First-principles data

| compound | space group | method | result |
|---|---|---|---|
| magnesium monosulfide (MgS) | F4̄3m | HSE06 | theoretical least direct gap 4.53 eV; theoretical band gap with spin-orbit coupling 4.50 eV |
| LiY(BH4)4 | P-42m | GW (G0W0 from r2SCAN) | theoretical least direct gap 9.34 eV; quasiparticle weight at valence top 0.81; quasiparticle weight at conduction bottom 0.84; theoretical band gap with spin-orbit coupling 9.03 eV; theoretical least direct gap with spin-orbit coupling 9.32 eV |
| Li13P4N10Cl3 | Fm-3m | HSE06 | theoretical least direct gap 5.30 eV; theoretical band gap with spin-orbit coupling 5.06 eV |
| K₄Bi₂O₅ | P1̄ | r2SCAN | theoretical least direct gap 3.15 eV; theoretical band gap with spin-orbit coupling 3.03 eV |
| ZnNpF6·3H2O | C2/c | HSE06 | theoretical least direct gap 3.90 eV |
| EuGeS3 | P-1 | HSE06 | theoretical least direct gap 1.88 eV |
| Sr3SbI3 | Pm-3m | HSE06 | theoretical least direct gap 1.93 eV; theoretical band gap with spin-orbit coupling 1.74 eV; theoretical least direct gap with spin-orbit coupling 1.74 eV |
| C₇H₈CdN₄O₅S | P2₁ | HSE06 | theoretical least direct gap 4.92 eV; theoretical band gap with spin-orbit coupling 4.87 eV |
| Cs₄Cd₃F₁₀ | I4/mmm | HSE06 | theoretical least direct gap 6.58 eV; theoretical band gap with spin-orbit coupling 5.64 eV |
| Ni₂Fe₃W(PO₄)₆ | R3 | HSE06 | theoretical least direct gap 2.06 eV |
| FrTiPo₂ | C2/c | HSE06 | theoretical least direct gap 1.83 eV; theoretical band gap with spin-orbit coupling 1.81 eV |
| V5O4(BO3)2 | P21212 | HSE06 | theoretical least direct gap 1.71 eV |
| Cs₂Rb₃Br₅ | C2/m | HSE06 | theoretical least direct gap 5.20 eV; theoretical band gap with spin-orbit coupling 5.07 eV; theoretical least direct gap with spin-orbit coupling 5.07 eV |
| Cs2Th(PO4)2 | I41/amd | HSE06 | theoretical least direct gap 5.62 eV; theoretical band gap with spin-orbit coupling 5.48 eV; theoretical least direct gap with spin-orbit coupling 5.62 eV |
| antimonous sulfate (Sb₂(SO₄)₃) | R3̄ | HSE06 | theoretical least direct gap 5.79 eV; theoretical band gap with spin-orbit coupling 5.67 eV; theoretical least direct gap with spin-orbit coupling 5.68 eV |
| LiGeSbSe3 | P3m1 | HSE06 | theoretical least direct gap 1.06 eV; theoretical band gap with spin-orbit coupling 0.89 eV; theoretical least direct gap with spin-orbit coupling 0.94 eV |